crystal  case  method  remark  core-level Ti 2p3/2 binding-energy shift (relative to the substrate's own line) [eV]
clean (101) face of TiO2 in the anatase structure  surface Ti atom (bonded to 5 O, and to N of the adsorbate; 0.7 Å below the adsorbate-free surface's top heavy atom) beside intact adsorbed N2H4, coverage 0.86 per nm²  PBEsol ΔSCF on r2SCAN+rVV10 geometries  less sure, as electrons probably drifted into a level that the hole pulls down; less sure for a transition metal in a compound  -0.15
clean TiN(100)  surface Ti atom (bonded to 5 N, and to N of the adsorbate; 0.1 Å below the adsorbate-free surface's top heavy atom) beside intact adsorbed HNEtMe, coverage 0.86 per nm²  PBEsol ΔSCF on r2SCAN+rVV10 geometries  its lab check passed, but had no case like this  0.13